First-principles data

| formula | space group | functional | calculated minimum vertical gap between the valence and conduction bands [eV] | ρ [g cm⁻³] |
|---|---|---|---|---|
| MnNi<sub>2</sub>Cu<sub>2</sub>F<sub>10</sub> | P4<sub>2</sub>/mnm | HSE06 | 2.85 | 4.66 |